crystal	symmetry	case	functional	remark	result
rhombohedral CdBe4S5	#160	-	r2SCAN	-	harmonic mean of the directional hole effective masses 0.749 m0
trigonal GeTi3O8	#149	ε_[0001] = -1.5%, uniaxial	GFN1-xTB (tight binding)	-	harmonic mean of the directional hole effective masses 2.301 m0; energy relative to the unstrained structure 1.107 meV per atom; uniaxial stress σ (positive in tension) -1.138 GPa
monoclinic MgZnO2	#8	ε_[010] = +1.5%, uniaxial	BLYP	doubtful	harmonic mean of the directional hole effective masses 1.081 m0
tetragonal Hf3TiO8	#121	ε_[110] = +2.4%, uniaxial	PBE	-	harmonic mean of the directional hole effective masses 1.749 m0; energy relative to the unstrained structure 0.141 meV per atom; uniaxial stress σ (positive in tension) 0.711 GPa